Simulation summary

* B19 MoRh: r2SCAN, from the Fermi surface average plasma frequency 6.96 eV
* NbO (Pm-3m, no. 221): linear response in PBEsol electron-phonon mass enhancement parameter λ 0.47
* SrPtGe (P213, no. 198): r²SCAN net spin moment 0.00 μ_B/atom
* ScHfTi2Sb2 (I4mm, no. 107): PBEsol computed electronic band gap 0.00 eV
* rock-salt HfN (Fm-3m): r²SCAN r2SCAN electron-phonon resistivity at 300 K in the lowest-resistivity direction 15.64 μΩ·cm
* Ca2(O2)F2 (C2/m, no. 12): r²SCAN κ_L along the highest-κ direction at 300 K (r2SCAN, BTE) 10.51 W/m-K
* Mn3Co4Ge (R-3m, no. 166): r²SCAN G-modulus 116 GPa, E-modulus 294 GPa
* Ag2CdGeS4 (Pna21): r²SCAN lattice thermal conductivity along the a axis at 300 K from the Boltzmann transport equation with r2SCAN 0.45 W/m-K, κ_ph(300 K) parallel to b from the Peierls–Boltzmann equation at the r²SCAN level 0.49 W/m-K, c-axis lattice thermal conductivity at 300 K from the Boltzmann transport equation with r2SCAN 0.53 W/m-K, Λ at κ_cum/κ_L = 0.5 (r2SCAN phonon BTE, 300 K) 26.9 nm, average LTC at 300 K excluding isotope scattering, from r2SCAN Boltzmann transport calculations 0.49 W/m-K, four-phonon scattering rate of heat-carrying phonons normalized to their total rate at 300 K (Boltzmann equation, r2SCAN functional) 26.2 %
* HfGeO4 (I41/amd, no. 141): r²SCAN highest Γ-point phonon frequency without LO–TO splitting 921 cm⁻¹, scattering efficiency S of the strongest band at Raman shifts from 120 to 400 cm⁻¹ 118.1 10⁻⁹ per cm and steradian, area of the most intense Raman band in the 120–400 cm⁻¹ range as a percentage of the full-spectrum area 23 %, combined scattering efficiency of all Raman peaks from 120 to 400 cm⁻¹ (longitudinal optical phonons omitted) 272.7 10⁻⁹ per cm and steradian
* Sr2AuN (Cmcm): r²SCAN rms group velocity of electrons at the Fermi energy 3.05 10⁵ m/s, plasma frequency for light polarized along a 1.07 eV, plasma frequency along the b axis 0.40 eV, c-axis plasma frequency 0.87 eV
* MnGa2O4 (Fd-3m): r²SCAN largest site-resolved magnetic moment 3.99 μ_B, J_s 0.00 T, E(lowest non-FM order) − E(FM) -34 meV per magnetic atom [experiment: ordered moment 3.6 μB (cubic, for Mn, 4.2 K)]
* LiPdBi2 (P-3m1, no. 164): r²SCAN ρ 9.45 g/cm^3, formation energy with respect to competing phases 7 meV atom⁻¹, atomisation energy per atom 2.92 eV atom⁻¹, electronic density of states at the Fermi level N(E_F) 0.32 per eV per atom
* Hg2ZnSe3 (Cc): Boltzmann equation in r2SCAN (remark: without scattering by electrons) highest-to-lowest directional ratio of lattice thermal conductivity κ_l at 300 K obtained by solving the BTE with r2SCAN force constants 1.43, smallest principal value of the lattice thermal conductivity tensor at 300 K calculated with the r²SCAN functional 0.427 W/m-K, direction-averaged lattice contribution to the thermal conductivity at 300 K from Boltzmann transport theory at the r2SCAN level 0.52 W/m-K
* Li2TeCl6 (P-31m, no. 162): r2SCAN+rVV10 energy of the next band above the CBM at the same k-point, relative to the CBM 0.00 eV, smallest separation ΔE_min to the next band for near-edge hole states 0.60 eV, minimum eigenvalue of the hole effective-mass tensor 0.94 m_e, hole effective mass in the heaviest direction 1.96 m_e, depth of the highest opposite-spin valence state below the valence band maximum 0.00 eV, separation ΔE between the top valence band and the next lower band at the hole band edge 0.69 eV
* Zr5Ge3 (P63/mcm, no. 193): phonons alone in r2SCAN, at 300 K electronic mean free path ℓ at T = 300 K from r²SCAN, with any spin–orbit coupling correction included 6.4 nm, resistivity due to phonon scattering at 300 K, calculated with the r2SCAN functional and any correction for spin-orbit interaction 42.37 μΩ·cm
* beta-InSe: r²SCAN ion-clamped dielectric constant (r²SCAN) 7.08 [experiment: electronic permittivity 6.7 (β, in the basal plane, 298 K, Lorentz oscillator reflectance fit)]